We ran r2SCAN meta-GGA on the (0 0 1) tetragonal Cu6KO8 surface (P4_2/nmc) (slab: large) and found that its r2SCAN-calculated fluorine adsorption energy ΔE_F is 0.45 eV.

We ran r2SCAN meta-GGA on the (0 0 1) tetragonal Al3Ru2 surface (I4/mmm) (slab: large) and found that its r2SCAN-calculated fluorine adsorption energy ΔE_F is -1.94 eV.

When the (1 1 0) L21 AlRu2Ti surface (slab: large) is calculated with r2SCAN meta-GGA, the r2SCAN-calculated fluorine adsorption energy ΔE_F is -1.38 eV.

When the (001) surface of NiCo4Te10 (C2/m) (slab: large) is calculated with r2SCAN meta-GGA, the r2SCAN-calculated fluorine adsorption energy ΔE_F is 0.20 eV.

When the (0001) rhombohedral RhRu3 surface (R-3m) is calculated with r2SCAN meta-GGA, the r2SCAN-calculated fluorine adsorption energy ΔE_F is -0.03 eV.

We ran r2SCAN meta-GGA on the (1 1 0) orthorhombic AgCu3O4 surface (Cmmm) and found that its r2SCAN-calculated fluorine adsorption energy ΔE_F is 0.31 eV.

When orthorhombic Hf5Mg6N12Sc (F222) is calculated with r2SCAN meta-GGA, the r2SCAN-calculated fluorine adsorption energy ΔE_F is -0.27 eV.

When the (10-11) gamma2-Al8Mn5 surface is calculated with r2SCAN meta-GGA, the r2SCAN-calculated fluorine adsorption energy ΔE_F is -2.07 eV.

When the (0001) rhombohedral C16Ge8Ta11Ti9 surface (R-3m) (slab: large) is calculated with r2SCAN meta-GGA, the r2SCAN-calculated fluorine adsorption energy ΔE_F is -0.62 eV.

We ran r2SCAN meta-GGA on the (0001) trigonal HfPdS6Ti2 surface (P312) (slab: large) and found that its r2SCAN-calculated fluorine adsorption energy ΔE_F is 0.81 eV.

When the (0001) trigonal GeNi2Te surface (P3m1) (slab: large) is calculated with r2SCAN meta-GGA, the r2SCAN-calculated fluorine adsorption energy ΔE_F is 0.74 eV.

We ran r2SCAN meta-GGA on the (1 2 0) orthorhombic cobalt ditelluride surface (slab: large) and found that its r2SCAN-calculated fluorine adsorption energy ΔE_F is 0.30 eV.

We ran r2SCAN meta-GGA on the (0 0 1) orthorhombic CoPt2Sn3Te3 surface (Pca2_1) (slab: large) and found that its r2SCAN-calculated fluorine adsorption energy ΔE_F is -0.42 eV.

We ran r2SCAN meta-GGA on the (3 1 1) C54 niobium disilicide surface (slab: large) and found that its r2SCAN-calculated fluorine adsorption energy ΔE_F is -1.97 eV.

When the (0001) rhombohedral C2Pd2Ti3 surface (R-3m) (slab: large) is calculated with r2SCAN meta-GGA, the r2SCAN-calculated fluorine adsorption energy ΔE_F is 0.15 eV.

When the (001) surface of Mo3NiPt2 (P21/m) is calculated with r2SCAN meta-GGA, the r2SCAN-calculated fluorine adsorption energy ΔE_F is -0.96 eV.

We ran r2SCAN meta-GGA on the (1 0 0) triclinic CoNi3O6 surface (P-1) (slab: large) and found that its r2SCAN-calculated fluorine adsorption energy ΔE_F is 0.93 eV.

When the (0001) surface of Co5Au2Al6 (R-3m) is calculated with r2SCAN meta-GGA, the r2SCAN-calculated fluorine adsorption energy ΔE_F is -0.53 eV.

We ran r2SCAN meta-GGA on the (0 0 1) tetragonal Au2Co3Ta4 surface (I4/mmm) (slab: large) and found that its r2SCAN-calculated fluorine adsorption energy ΔE_F is 0.30 eV.

When the (0001) rhombohedral As4C5Ti7 surface (R-3m) (slab: large) is calculated with r2SCAN meta-GGA, the r2SCAN-calculated fluorine adsorption energy ΔE_F is 0.60 eV.

When the (0001) rhombohedral CuPd surface (R-3m) (slab: large) is calculated with r2SCAN meta-GGA, the r2SCAN-calculated fluorine adsorption energy ΔE_F is 0.65 eV.

We ran r2SCAN meta-GGA on the (301) surface of Co8Al (I4/mmm) and found that its r2SCAN-calculated fluorine adsorption energy ΔE_F is -1.11 eV.

When the (4 0 1) orthorhombic Cu3Sb2Te3 surface (Pmmn) (slab: large) is calculated with r2SCAN meta-GGA, the r2SCAN-calculated fluorine adsorption energy ΔE_F is -0.35 eV.

When the (001) surface of TiAu2 (I4/mmm) (slab: large) is calculated with r2SCAN meta-GGA, the r2SCAN-calculated fluorine adsorption energy ΔE_F is -1.43 eV.